First-principles data

DFT (r2SCAN) gives Mg2Rh3Ga in Cmmm a mean Bader charge (Mg) of 1.59 e, a mean Bader charge (Rh) of -1.23 e and a mean Bader charge (Ga) of 0.51 e.
DFT (r2SCAN) predicts that orthorhombic SrAg<sub>2</sub>ZnAl in Imm2 has a mean Bader charge (Sr) of 1.41 e, a mean Bader charge (Ag) of -0.73 e, a mean Bader charge (Zn) of -0.52 e and a mean Bader charge (Al) of 0.58 e.
DFT (r2SCAN) predicts that rhombohedral CdAl<sub>3</sub>(BO<sub>3</sub>)<sub>4</sub> in R32 has a mean Bader charge (Cd) of 1.42 e, a mean Bader charge (Al) of 2.61 e, a mean Bader charge (B) of 2.44 e and a mean Bader charge (O) of -1.58 e.
r²SCAN+rVV10 gives orthorhombic CaLaAgTe<sub>2</sub>Se in Cmcm a mean Bader charge (Ag) of 0.03 e, a mean Bader charge (Ca) of 1.52 e, a mean Bader charge (La) of 1.74 e, a mean Bader charge (Te) of -1.07 e and a mean Bader charge (Se) of -1.15 e.
DFT (r2SCAN) predicts that hexagonal Sc<sub>6</sub>AuSb<sub>2</sub> in P-62m has a mean Bader charge (Sc) of 1.32 e, a mean Bader charge (Au) of -3.33 e and a mean Bader charge (Sb) of -2.31 e.
DFT (r2SCAN) gives Mg3CoPt12 in P4/mmm a mean Bader charge (Mg) of 1.66 e, a mean Bader charge (Co) of 0.79 e and a mean Bader charge (Pt) of -0.48 e.
DFT (r2SCAN) gives orthorhombic TiFeAl in Cmcm a mean Bader charge (Ti) of 1.07 e, a mean Bader charge (Fe) of -1.34 e and a mean Bader charge (Al) of 0.27 e.
r²SCAN+rVV10 predicts that orthorhombic Li<sub>3</sub>NbSe<sub>4</sub> in Pmn2<sub>1</sub> has a mean Bader charge (Li) of 0.89 e, a mean Bader charge (Nb) of 1.78 e and a mean Bader charge (Se) of -1.11 e.
DFT (r2SCAN) predicts that orthorhombic MoCrFe in Imma has a mean Bader charge (Mo) of 0.25 e, a mean Bader charge (Cr) of 0.15 e and a mean Bader charge (Fe) of -0.39 e.
DFT (r2SCAN) predicts that orthorhombic Mg<sub>2</sub>Zn<sub>3</sub>Ga<sub>3</sub> in Pmmm has a mean Bader charge (Mg) of 1.59 e, a mean Bader charge (Zn) of -0.42 e and a mean Bader charge (Ga) of -0.64 e.
DFT (r2SCAN) predicts that YAuZnGa2 in I-4m2 has a mean Bader charge (Y) of 1.71 e, a mean Bader charge (Au) of -1.15 e, a mean Bader charge (Zn) of 0.03 e and a mean Bader charge (Ga) of -0.30 e.
DFT (r2SCAN) gives monoclinic Zr<sub>2</sub>S<sub>3</sub> in C2/m a mean Bader charge (Zr) of 1.94 e and a mean Bader charge (S) of -1.29 e.
r²SCAN+rVV10 predicts that TlAgLaCl5 in C2/c has a mean Bader charge (Tl) of 0.77 e, a mean Bader charge (Ag) of 0.60 e, a mean Bader charge (La) of 2.12 e and a mean Bader charge (Cl) of -0.70 e.
r²SCAN+rVV10 gives triclinic C<sub>15</sub>H<sub>10</sub>N<sub>4</sub>O<sub>2</sub> in P-1 a mean Bader charge (C) of 0.37 e, a mean Bader charge (H) of 0.12 e, a mean Bader charge (O) of -1.22 e and a mean Bader charge (N) of -1.07 e.
r²SCAN+rVV10 gives C8H12I2Se in C2/c a mean Bader charge (C) of -0.05 e, a mean Bader charge (H) of 0.04 e, a mean Bader charge (Se) of 0.12 e and a mean Bader charge (I) of -0.08 e.
DFT (r2SCAN) gives orthorhombic Ti<sub>3</sub>Mo<sub>2</sub>Ga in Cmmm a mean Bader charge (Ti) of 1.13 e, a mean Bader charge (Mo) of -1.13 e and a mean Bader charge (Ga) of -1.12 e.
DFT (r2SCAN) predicts that Sc4NiRu in P4/mmm has a mean Bader charge (Sc) of 1.21 e, a mean Bader charge (Ni) of -2.37 e and a mean Bader charge (Ru) of -2.47 e.
r²SCAN+rVV10 gives triclinic K<sub>2</sub>GeSe<sub>3</sub> in P-1 a mean Bader charge (K) of 0.82 e, a mean Bader charge (Ge) of 1.03 e and a mean Bader charge (Se) of -0.89 e.
DFT (r2SCAN) predicts that orthorhombic Fe<sub>2</sub>CoAl in Immm has a mean Bader charge (Fe) of -0.22 e, a mean Bader charge (Co) of -1.17 e and a mean Bader charge (Al) of 1.61 e.
DFT (r2SCAN) gives orthorhombic Cu<sub>6</sub>ZnIn in Pmm2 a mean Bader charge (Cu) of -0.10 e, a mean Bader charge (Zn) of 0.23 e and a mean Bader charge (In) of 0.37 e.
DFT (r2SCAN) predicts that monoclinic Cu<sub>2</sub>GaTeSe<sub>2</sub> in Cc has a mean Bader charge (Cu) of 0.37 e, a mean Bader charge (Ga) of 0.94 e, a mean Bader charge (Te) of -0.32 e and a mean Bader charge (Se) of -0.68 e.
DFT (r2SCAN) gives orthorhombic MnPd<sub>3</sub>Cu<sub>2</sub> in Cmmm a mean Bader charge (Mn) of 0.91 e, a mean Bader charge (Pd) of -0.44 e and a mean Bader charge (Cu) of 0.20 e.
DFT (r2SCAN) predicts that orthorhombic Ti<sub>5</sub>Sn<sub>2</sub>P<sub>2</sub> in Cmce has a mean Bader charge (Ti) of 1.21 e, a mean Bader charge (Sn) of -1.20 e and a mean Bader charge (P) of -1.83 e.
DFT (r2SCAN) predicts that monoclinic NdCuSe<sub>2</sub> in P2<sub>1</sub>/c has a mean Bader charge (Nd) of 1.86 e, a mean Bader charge (Cu) of 0.34 e and a mean Bader charge (Se) of -1.10 e.
DFT (r2SCAN) gives RaSrHfZrO6 in P21/m a mean Bader charge (Ra) of 1.59 e, a mean Bader charge (Sr) of 1.64 e, a mean Bader charge (Hf) of 2.68 e, a mean Bader charge (Zr) of 2.65 e and a mean Bader charge (O) of -1.43 e.
DFT (r2SCAN) predicts that G-phase Mn<sub>6</sub>Ni<sub>16</sub>Si<sub>7</sub> has a mean Bader charge (Mn) of 0.82 e, a mean Bader charge (Ni) of -0.48 e and a mean Bader charge (Si) of 0.40 e.
r²SCAN+rVV10 predicts that cubic Ca<sub>6</sub>ZrSe<sub>8</sub> in Fm-3m has a mean Bader charge (Ca) of 1.50 e, a mean Bader charge (Zr) of 2.11 e and a mean Bader charge (Se) of -1.39 e.
r²SCAN+U predicts that CrNbVO6 in P42nm has a mean Bader charge (Cr) of 1.93 e, a mean Bader charge (Nb) of 2.91 e, a mean Bader charge (V) of 2.24 e and a mean Bader charge (O) of -1.18 e.
DFT (r2SCAN) gives tetragonal Y<sub>5</sub>Si<sub>3</sub> in I4/mcm a mean Bader charge (Y) of 1.35 e and a mean Bader charge (Si) of -2.24 e.
r²SCAN+U gives RbCoPuCl6 in P312 a mean Bader charge (Rb) of 0.90 e, a mean Bader charge (Co) of 1.29 e, a mean Bader charge (Pu) of 2.07 e and a mean Bader charge (Cl) of -0.71 e.
DFT (r2SCAN) gives Y2In3Al3 in Pmmm a mean Bader charge (Y) of 1.38 e, a mean Bader charge (In) of -0.64 e and a mean Bader charge (Al) of -0.28 e.
r²SCAN+rVV10 predicts that orthorhombic La<sub>3</sub>SnSb in Cmmm has a mean Bader charge (La) of 1.14 e, a mean Bader charge (Sn) of -1.74 e and a mean Bader charge (Sb) of -1.69 e.